| compound | space group | theory | theoretical E_gap [eV] |
|---|---|---|---|
| AgSbF6 | Fm-3m | HSEsol | 3.27 |